{"compound": "PtCu5", "space_group": "C2/m", "system": "+1% uniaxial strain along [001]", "method": "TPSS", "N(E) within ~0.2 eV of E_F [states/eV per atom]": 0.311}
{"compound": "MoSi2-type Hf₂Cu", "space_group": "I4/mmm, no. 139", "system": "(001) in-plane biaxial strain of +1.6%, no out-of-plane cell relaxation", "method": "r²SCAN", "N(E) within ~0.2 eV of E_F [states/eV per atom]": 0.489, "Fermi-surface average of v_F [10⁵ m/s]": 3.826, "E(ε) − E(0) [meV/atom]": 8.192, "mean in-plane stress σ_∥ (positive = tensile) [GPa]": 4.327}
{"compound": "rock salt titanium mononitride", "space_group": "Fm-3m, no. 225", "method": "MS2", "N(E) within ~0.2 eV of E_F [states/eV per atom]": 0.398, "Fermi-surface average of v_F [10⁵ m/s]": 7.476}
{"compound": "MnFe₄Co₃", "space_group": "Cmm2, no. 35", "method": "r²SCAN", "N(E) within ~0.2 eV of E_F [states/eV per atom]": 0.508, "spin polarization P close to the Fermi level [%]": -35.90, "maximum site-projected spin moment [Bohr magnetons]": 3.039}
{"compound": "ordered ZrS₁.₅Te₀.₅", "space_group": "P3m1, no. 156", "method": "PBE+D3(BJ)", "N(E) within ~0.2 eV of E_F [states/eV per atom]": 0.227}
{"compound": "cubic perovskite barium ruthenate", "method": "optB86b-vdW", "remark": "doubtful", "N(E) within ~0.2 eV of E_F [states/eV per atom]": 0.669, "maximum site-projected spin moment [Bohr magnetons]": 0.840}
{"compound": "NiCuAl", "space_group": "I4mm, no. 107", "system": "(100) in-plane biaxial strain of +2%, no out-of-plane cell relaxation", "method": "PBEsol", "N(E) within ~0.2 eV of E_F [states/eV per atom]": 0.463, "Fermi-surface average of v_F [10⁵ m/s]": 6.332, "E(ε) − E(0) [meV/atom]": 7.645}
{"compound": "GaAlNAs", "space_group": "Pmm2", "method": "revPBE+D3", "N(E) within ~0.2 eV of E_F [states/eV per atom]": 0.158, "Fermi-surface average of v_F [10⁵ m/s]": 4.709}
{"compound": "FeRu", "space_group": "Pm-3m", "method": "r2SCAN+rVV10", "N(E) within ~0.2 eV of E_F [states/eV per atom]": 1.099, "Fermi-surface average of v_F [10⁵ m/s]": 3.147, "spin polarization P close to the Fermi level [%]": 64.56, "maximum site-projected spin moment [Bohr magnetons]": 3.125}
{"compound": "Ca6BiSiN2", "space_group": "Fm-3m", "method": "PBEsol", "N(E) within ~0.2 eV of E_F [states/eV per atom]": 0.506}
{"compound": "ordered Zr₀.₅Ti₀.₅N", "space_group": "P-6m2, no. 187", "method": "WC", "N(E) within ~0.2 eV of E_F [states/eV per atom]": 0.659, "Fermi-surface average of v_F [10⁵ m/s]": 2.621, "spin polarization P close to the Fermi level [%]": 19.31, "maximum site-projected spin moment [Bohr magnetons]": 0.335}
{"compound": "hexagonal close-packed palladium", "method": "PBE", "N(E) within ~0.2 eV of E_F [states/eV per atom]": 2.403, "Fermi-surface average of v_F [10⁵ m/s]": 2.365}
{"compound": "Au (gold)", "space_group": "Fm-3m, no. 225", "method": "WC+SOC", "remark": "doubtful", "N(E) within ~0.2 eV of E_F [states/eV per atom]": 0.302}
{"compound": "Ti₂V₂Mn₂FeCo", "space_group": "P4mm, no. 99", "system": "uniaxial [001] strain of -2%", "method": "PBEsol", "N(E) within ~0.2 eV of E_F [states/eV per atom]": 0.646, "spin polarization P close to the Fermi level [%]": 22.01, "maximum site-projected spin moment [Bohr magnetons]": 0.472, "E(ε) − E(0) [meV/atom]": 5.255, "applied uniaxial stress (σ > 0 for tension) [GPa]": -6.985}
{"compound": "ZrPtSe4", "space_group": "P2/m", "system": "at 1.5 GPa", "method": "rev-vdW-DF2", "N(E) within ~0.2 eV of E_F [states/eV per atom]": 0.120}
{"compound": "AuAlN₂", "space_group": "R3m, no. 160", "method": "PBE", "N(E) within ~0.2 eV of E_F [states/eV per atom]": 0.607, "Fermi-surface average of v_F [10⁵ m/s]": 2.804}